Computed values

crystal; system; method; remark; reactant adsorption energy (negative if bound) [eV]; E(separated products) − E(separated reactants) [eV]; reaction energy ΔE, separated reactants → adsorbed products (before desorption) [eV]; E_des of the gaseous product [eV]
H-saturated Si(100)-(2×1) dimer surface, one H per dimer atom; reaction Si-H* + HfCp(NMe2)3 → Si-NMe2* + HfH(C5H5)(NMe2)2 (ligand's swap with surface hydrogen), A = 1.18 nm² per surface cell; HSE06-D3(BJ)//r2SCAN+rVV10; not checked against measurements; -0.81; 0.26; -0.47; 0.73